{"compound": "V2PtNiSi4", "space_group": "Pm", "method": "WC", "electronic density of states near the Fermi level (within about 0.2 eV) [states/eV per atom]": 0.393}
{"compound": "TiYTa2O8", "space_group": "C2", "method": "r²SCAN", "E_form [eV per atom]": -3.28}
{"compound": "TiW", "space_group": "Cmmm", "method": "r²SCAN", "remark": "without LO-TO splitting", "highest optical phonon frequency at Γ [1/cm]": 238}
{"compound": "MgZnO2", "space_group": "Cm", "system": "ε_[001] = +3%, uniaxial", "method": "SevenNet-0 (machine-learned potential)", "E_strained − E_unstrained [meV/atom]": 3.999, "longitudinal stress in uniaxial tension (+) or compression (−) [GPa]": 3.539}
{"compound": "GaAl2Sb3", "space_group": "P3m1", "system": "biaxially strained by +2.4% in the (10-10) plane", "method": "PBEsol", "softest optical mode frequency at q = 0 (negative if unstable) [1/cm]": 43.23}
{"compound": "CsCl", "space_group": "F-43m", "lab value": "CsCl (cubic, Pm-3m): density = 3.97 g/cm³", "method": "PBEsol", "density [g/cm3]": 2.502, "⟨d_NN⟩ [Å]": 3.311, "a-axis length [Å]": 7.645, "minimum pair distance r_min around Cs sites [Å]": 3.311}
{"compound": "GeTi2C2Sn", "space_group": "P3m1", "method": "MACE-MPA-0 (machine-learned potential)", "average volume per atom [A^3/atom]": 16.7}
{"compound": "HgZn3S4", "space_group": "P-4m2", "system": "biaxially strained by -1.2% in the (001) plane", "method": "CHGNet 0.3.0 (machine-learned potential)", "E_strained − E_unstrained [meV/atom]": 1.155, "⟨σ_∥⟩ (tension positive) [GPa]": -0.697}